At the HSE12 level, the point defect O_N in Sc2TiSnN (#123) (1 out of 6) shows a DOS within ~0.4 eV of EF of 0.593 states/eV per atom.